DFT results

## B19 WIr in Pmma, -2.25% biaxial strain in the (010) plane
r2SCAN+rVV10 results
DOS within ~0.2 eV of E_F: 0.563 states/eV per atom
average Fermi velocity: 6.094 10⁵ m/s
E_strained − E_unstrained: 39.27 meV atom⁻¹
mean biaxial stress (tension positive): -19.18 GPa

## SnCu in R-3m, No. 166
DFT (r2SCAN) results
DOS within ~0.2 eV of E_F: 0.341 states/eV per atom
average Fermi velocity: 13.06 10⁵ m/s
unscreened plasma energy averaged over polarisation directions: 9.387 eV
Drude plasma frequency for light polarized in the basal plane: 10.18 eV
Drude plasma energy ħω_p along the c axis: 7.547 eV
⟨ρλ⟩ (orientational average): 7.755 10⁻¹⁶ Ω m²

## Zr2AgCd in P4/mmm, No. 123
SOGGA results
DOS within ~0.2 eV of E_F: 0.936 states/eV per atom
average Fermi velocity: 4.245 10⁵ m/s
isotropic shear modulus μ (Hill approximation): 37.48 GPa
isotropic Young's modulus in the Voigt–Reuss–Hill (VRH) scheme: 100.8 GPa
elastic constant C11: 123.8 GPa
elastic constant C12: 95.10 GPa

## HfZr2N in C2, No. 5
r2SCAN+SOC results
DOS within ~0.2 eV of E_F: 0.448 states/eV per atom

## ScAu5 in F-43m, No. 216
DFT (r2SCAN) results
DOS within ~0.2 eV of E_F: 0.569 states/eV per atom
isotropic shear modulus μ (Hill approximation): 26.91 GPa
isotropic Young's modulus in the Voigt–Reuss–Hill (VRH) scheme: 75.84 GPa
elastic constant C11: 170.6 GPa
elastic constant C12: 123.2 GPa
elastic constant C44: 29.30 GPa

## CdLa3O in Pm-3m, +2% uniaxial strain along [110]
hybrid DFT (HSE06) results
remark: doubtful
DOS within ~0.2 eV of E_F: 0.543 states/eV per atom

## WPd2Ag in P4/mmm, No. 123, +1.5% (001) biaxial strain
hybrid DFT (HSE06) results
DOS within ~0.2 eV of E_F: 0.352 states/eV per atom
average Fermi velocity: 6.985 10⁵ m/s
E_strained − E_unstrained: 6.980 meV atom⁻¹
mean biaxial stress (tension positive): 4.708 GPa

## YZn2Si2 in C2/m, No. 12
hybrid DFT (HSE06) results
DOS within ~0.2 eV of E_F: 0.289 states/eV per atom

## LaRh2SiAs in I4mm
BLYP results
DOS within ~0.2 eV of E_F: 0.648 states/eV per atom

## TiIr in Cmcm, No. 63
vdW-DF-C09 results
DOS within ~0.2 eV of E_F: 0.864 states/eV per atom

## Ru7Ir in Cmm2, No. 35
DFT (PBEsol) results
DOS within ~0.2 eV of E_F: 0.762 states/eV per atom
isotropic shear modulus μ (Hill approximation): 217.1 GPa
isotropic Young's modulus in the Voigt–Reuss–Hill (VRH) scheme: 540.9 GPa
Voigt-Reuss-Hill Poisson ratio ν_VRH: 0.246
v_L (polycrystal): 6.799 km/s
polycrystalline shear wave velocity: 3.947 km/s

## CoNiZn2 in P4/mmm, No. 123
HISS results
DOS within ~0.2 eV of E_F: 0.219 states/eV per atom
spin polarisation of the electronic states near the Fermi level: -10.22 %
largest on-site spin moment: 1.885 μ_B